First-principles data

yttrium scandium oxide (Y₃ScO₆) in R-3, (10-11) facet, top layer a half layer of Y, then O and O, from the bulk band edges by hybrid DFT (HSE06) => electron affinity -0.10 eV
half-Heusler TaCoSn in F-43m, (100) surface, ending in half a plane of Co over TaSn, from the bulk band edges by hybrid DFT (HSE06) => electron affinity 3.21 eV
cesium silver oxide (CsAgO) in I4/mmm, (001) facet, top layer CsAgO, then CsAgO, from the bulk band edges by r2SCAN+rVV10 => electron affinity 2.00 eV
AgLa₃S₇Si (11-20) in P6₃, top layer a half layer of Ag₂Si₂S₂, then S, from the bulk band edges by DFT (r2SCAN) => electron affinity 3.61 eV
magnesium gallium tin arsenide (MgGa₂SnAs₄) in I-42m, (001) facet, top layer a half layer of Ga, then 2 As, from the bulk band edges by hybrid DFT (HSE06) => electron affinity 4.05 eV
SrCu2O4 in I41/a, (001) surface, ending in half a plane of Cu over 2 O, from the bulk band edges by hybrid DFT (HSE06) => electron affinity 3.91 eV
CaTiO3 in Cmcm, (110) surface, ending in 2 O over O, from the bulk band edges by DFT (r2SCAN) => electron affinity 4.02 eV
B₆Ba₃Ge₂O₁₆ (010) in P-1, top layer Ba, then O, from the bulk band edges by hybrid DFT (HSE06) => electron affinity -0.25 eV
ordered CdGeAs₁.₅P₀.₅ (100) in C2, top layer a half layer of As, then CdGe, from the bulk band edges by r2SCAN+rVV10 => electron affinity 4.69 eV
magnesium molybdenum nitride (Mg₃MoN₄) in Pmn2₁, (110) facet, top layer Mg, then N and Mg, from the bulk band edges by hybrid DFT (HSE06) => electron affinity 1.06 eV
trirutile CrO₆Ta₂ (001) in P4₂/mnm, top layer a half layer of CrO₂, then TaO₂, from the bulk band edges by hybrid DFT (HSE06) => electron affinity 3.96 eV
Zn5TeSe4 in I-4m2, (001) surface, ending in half a plane of Zn over Te, from the bulk band edges by hybrid DFT (HSE06) => electron affinity 3.42 eV
F₈Ge₃ (011) in P2₁/c, top layer Ge, then F, from the bulk band edges by hybrid DFT (HSE06) => electron affinity 2.93 eV
AgAsIn₂S₂ (100) in I-4m2, top layer AgAsIn2S2, then AgAsIn2S2, from the bulk band edges by hybrid DFT (HSE06) => electron affinity 4.90 eV
silver zinc aluminum selenide (AgZn₂AlSe₄) in I-42m, (101) facet, top layer a half layer of Ag, then Se, from the bulk band edges by hybrid DFT (HSE06) => electron affinity 4.00 eV
shandite Co₃InS₂Sn (0001), top layer a half layer of In, then S, from the bulk band edges by hybrid DFT (HSE06) => electron affinity 3.97 eV